DFT results

TiCoSi in P-62m by DFT (PBE) → E_form -0.8 eV atom⁻¹
Ta4Nb4C5P3 in Cm by DFT (PBE) → E_form -0.3 eV atom⁻¹
Ti2N2O in Cmc2_1 by PW91 (remark: doubtful: it includes the strain energy of another functional's geometry) → E_form -1.9 eV atom⁻¹
AuAg9In2 in Cmmm by DFT (r2SCAN) → E_form -0.1 eV atom⁻¹